DFT results

When a full inhibitor layer of C6H6 (bound by C6H6 → C6H6*) on clean Ru(0001) (surface cell area 1.57 nm², 2.5 molecules nm⁻²) is calculated with transition-state theory on r²SCAN+rVV10 (remark: this method missed its lab check on layers' densities and losses), the log10 of the rate constant of molecular desorption in s⁻¹ (150 °C) is -4.2, the log10 of the rate constant of molecular desorption in s⁻¹ (250 °C) is -0.2, the log10 of the rate constant of molecular desorption in s⁻¹ (350 °C) is 2.6 and the log10 of the rate constant of molecular desorption in s⁻¹ (450 °C) is 4.5.
When H2 adsorbed on SiOCH modeled as methylated amorphous SiO₂ with 2.8 Si-CH₃ and 1.4 OH groups per nm², following O-H* + MoCl₅ → O-MoCl₄* + HCl (1.45 nm² supercell) is calculated with transition-state theory on optB88-vdW//r²SCAN+rVV10 (remark: not checked against measurements; one patch of a glass that a learned potential made; the reference surface relaxed to a lower form; the slab may have a lower form), the log10 of the rate constant of molecular desorption in s⁻¹ (150 °C) is 12.3, the log10 of the rate constant of molecular desorption in s⁻¹ (250 °C) is 12.2, the log10 of the rate constant of molecular desorption in s⁻¹ (350 °C) is 12.1 and the log10 of the rate constant of molecular desorption in s⁻¹ (450 °C) is 12.1.
When MoCl5 adsorbed on a full inhibitor layer of hexafluoroacetylacetone (enol) (bound by Hhfac → C5HO2F6* + ½ H2; 2.6 per nm²) on clean Mo(110) (1.54 nm² supercell) is calculated with transition-state theory on r²SCAN+rVV10 (remark: not checked against measurements; the adsorbed precursor has a lower state, perhaps behind a barrier; with estimated vibrations), the log10 of the rate constant of molecular desorption in s⁻¹ (250 °C) is 12.2.
We ran transition-state theory on r²SCAN+rVV10 on SiH4 adsorbed on dimerized Si(100)-(2×1) surface saturated with one H atom per dimer atom (1.18 nm² supercell) (remark: not checked against measurements) and found that its log10 of the rate constant of molecular desorption in s⁻¹ (150 °C) is 12.9.
We ran transition-state theory on optB88-vdW//r²SCAN+rVV10 on tricarbonyl(1,3-cyclohexadiene)ruthenium adsorbed on a full inhibitor layer of butanal (bound by butanal → C4H7O* + ½ H2; 5.6 per nm²), less one molecule per cell, on clean TiN (100) facet (1.78 nm² supercell) (remark: not checked against measurements; its electronic state is in doubt; with estimated vibrations) and found that its log10 of the rate constant of molecular desorption in s⁻¹ (150 °C) is 10.3, its log10 of the rate constant of molecular desorption in s⁻¹ (250 °C) is 11.8 and its log10 of the rate constant of molecular desorption in s⁻¹ (350 °C) is 12.8.
When (cyclopentadienyl)tris(dimethylamido)hafnium adsorbed on a full inhibitor layer of trichloro(propyl)silane (bound by Si(nPr)Cl3 + H* → SiC3H7Cl2* + HCl; 2.6 per nm²), less one molecule per cell, on non-crystalline Si₃N₄ with 4.3 surface NH₂ and 4.3 surface NH per square nanometer (1.16 nm² supercell) is calculated with transition-state theory on rev-vdW-DF2//r²SCAN+rVV10 (remark: not checked against measurements; one patch of a glass that a learned potential made; the slab has a lower form; with estimated vibrations), the log10 of the rate constant of molecular desorption in s⁻¹ (150 °C) is 12.5.
We ran transition-state theory on ωB97M-V//r²SCAN+rVV10 on isopropoxodimethylaluminium adsorbed on a full inhibitor layer of aniline (bound by aniline + OH* → C6H6N* + H2O; 4.5 per nm²), less one molecule per cell, on amorphous Al₂O₃ film surface with an areal OH density of 7.2/nm² (1.11 nm² supercell) (remark: not checked against measurements; one patch of a glass that a learned potential made; the slab has a lower form; with estimated vibrations) and found that its log10 of the rate constant of molecular desorption in s⁻¹ (150 °C) is 9.8 and its log10 of the rate constant of molecular desorption in s⁻¹ (250 °C) is 12.3.
We ran transition-state theory on r²SCAN+rVV10 on tetrakis(ethylmethylamido)hafnium adsorbed on a full inhibitor layer of ethanol (bound by EtOH → C2H5O* + ½ H2; 6.7 per nm²) on bare W(110) (1.48 nm² cell) (remark: not checked against measurements; with estimated vibrations) and found that its log10 of the rate constant of molecular desorption in s⁻¹ (150 °C) is 12.1.
We ran transition-state theory on HSE06-D3(BJ)//r²SCAN+rVV10 on HfI4 adsorbed on a full inhibitor layer of trimethoxy(propyl)silane (bound by Si(nPr)(OMe)3 + H* → SiC5H13O2* + CH4O; 2.5 per nm²) on amorphous HfO2 with 6.7 OH per nm² (1.19 nm² cell) (remark: not checked against measurements; one patch of a glass that a learned potential made; with estimated vibrations) and found that its log10 of the rate constant of molecular desorption in s⁻¹ (150 °C) is 9.8, its log10 of the rate constant of molecular desorption in s⁻¹ (250 °C) is 11.4 and its log10 of the rate constant of molecular desorption in s⁻¹ (350 °C) is 12.4.
When tetrakis(dimethylamido)hafnium adsorbed on a full inhibitor layer of 3-hexyne (bound by hexyne + H* → C6H11*; 2.8 per nm²) on Cu₂O(100) with 5.6×10¹⁴ cm⁻² bridging OH (copper native oxide model) (1.43 nm² supercell) is calculated with transition-state theory on optB88-vdW//r²SCAN+rVV10 (remark: not checked against measurements; with estimated vibrations), the log10 of the rate constant of molecular desorption in s⁻¹ (150 °C) is 11.1 and the log10 of the rate constant of molecular desorption in s⁻¹ (250 °C) is 12.7.
When tetrakis(tert-butoxo)hafnium adsorbed on a full inhibitor layer of acetylacetone (enol) (bound by Hacac → C5H7O2* + ½ H2; 2.7 per nm²), less one molecule per cell, on clean Cu(111) (1.48 nm² supercell) is calculated with transition-state theory on rev-vdW-DF2//r²SCAN+rVV10 (remark: not checked against measurements; the inhibitors move aside, over an unknown barrier; with estimated vibrations), the log10 of the rate constant of molecular desorption in s⁻¹ (150 °C) is 11.5.